DFT results

Q: What does PBEsol ΔSCF on r2SCAN+rVV10 geometries give for a C atom (in CH3S; bonded to 3 H and S) of reacted MeSH (split into CH3S (on Zr) and H (on O)) on ZrO2(-111) (monoclinic, clean surface) (coverage = 0.75/nm2) (remark: not checked against measurements; other products may be lower)?
A: The core-level C 1s binding-energy shift (relative to C bonded to 3 H and S in gaseous MeSH) is -1.56 eV.

Task: estimate the DFT-HSE06 result for a nearest-neighbor Si_N–Al_Si pair in beta-silicon nitride in P6_3/m (charge +1, spin 1/2, on the N site with 3 Si at a mean 1.73 Å, about C1 symmetry, nucleus: Si with 3 N at 1.70 to 1.73 Å and 1 Si at 2.21 Å, 2.21 Å from the atom with the most spin) (remark: this charge is never the stable one; the isotropic part lacks core polarization).
Answer: ²⁹Si isotropic hyperfine coupling constant -33.0 MHz and axial component b of the ²⁹Si hyperfine tensor (A∥ = a + 2b) -4.50 MHz

Task: estimate the PBE0-D3(BJ)//ωB97X-D3(BJ) result for gas-phase HBr activation by Co(CO)2(NO) through oxidative addition to yield CoHBr(CO)2(NO) (remark: the same calculation in ωB97M-V missed its lab check on transition metals' reaction enthalpies; spin-contaminated; the path may end in a higher isomer of the product).
Answer: ΔHr(T = 298 K) -38.0 kJ/mol

Q: What does r2SCAN+rVV10 give for the band of the Si-O stretch of OH bonded to Si (mixed with the Si-O stretch of O bonded to Hf and Si; one mode per cell) at the reacting site before the step (O)2Hf(NEtMe)2* + H2O → (O)2Hf(NEtMe)(OH)* + HNEtMe (earlier: Hf(NEtMe)4 binds at O-H and loses NEtMe as HNEtMe, then the grafted group loses NEtMe as HNEtMe to another O-H) on amorphous SiO2 with 4.1 OH per nm² (1.5 nm² cell) (remark: one small patch, and a learned potential made the glass)?
A: The average interatomic distance in the bonds that stretch is 1.603 Å, the k∥ (Cartesian, interatomic, along the bond) is 30.5 eV/Å² and the contrib. of named motion to band is 55 %.

Q: What does rev-vdW-DF2//r2SCAN+rVV10 give for the reaction H(surface) + HCl(g) → Cl(surface) + H2(g) on 4H-SiC(000-1) surface with every top-layer C capped by one H, after 3.1 H per nm² are exchanged for Cl (periodic surface cell, 0.98 nm² in area) (remark: r2SCAN+rVV10 missed its lab check on metals; on the hexagonally stacked one of this polytype's two terraces)?
A: The mean differential reaction energy over the range from zero to this coverage is 0.60 eV and the mean ΔE_rxn from 1.0 nm⁻² up to this coverage is 0.62 eV.

Q: What does DFT-HSE06 give for a nearest-neighbor Fe_Ga–C_O pair in monoclinic gallium oxide (charge +1, spin 2, on the Ga site with 6 O at a mean 2.00 Å and the O site with 3 Ga at a mean 1.87 Å, about Cs symmetry, nucleus: Ga with 3 O at 1.83 to 1.90 Å and 1 C at 1.99 Å, 3.32 Å from the atom with the most spin, mean of 2 alike) (remark: may be spin-contaminated; the isotropic part lacks core polarization)?
A: The gallium-69 contact hyperfine constant is 11.6 MHz and the anisotropic part (A∥ − a_iso)/2 of the ⁶⁹Ga hyperfine interaction is -1.82 MHz.

Q: What does r2SCAN+rVV10 give for wurtzite GaN with 8.33% Be and 8.33% Si on the cation sublattice (cell relaxed to zero stress, single Ga40Be4Si4N48 SQS, all units switched together via the layered hexagonal phase) (remark: not checked against measurements)?
A: The energy barrier for polarization reversal is 459.2 meV per formula unit, the total energy change on polarization reversal with the dopant configuration frozen is -2.0 meV per formula unit and the ½ΔP on switching, c-axis component is 137.8 μC/cm².

Task: estimate the optB88-vdW//rev-vdW-DF2 result for the reaction CH3CH2OH* → CH2CH2OH* + H* on Mo(110) precovered with 1.8 CH2CHCHCH2 per nm² (1.12 nm² cell) (remark: the same calculation in rev-vdW-DF2 missed its lab check on clean surfaces' barriers; the layer has a lower arrangement that the search missed).
Answer: reaction barrier measured from the adsorbed reactant 0.87 eV, reverse activation energy relative to the separately adsorbed products 1.27 eV and transition-state energy relative to that on the clean surface, both referenced to the gas phase 0.22 eV